First-principles data

Mn1 Pd6 Zr1 in P4/mmm, tetragonal was studied in DFT-PBEsol, where its compression modulus equals 186 GPa.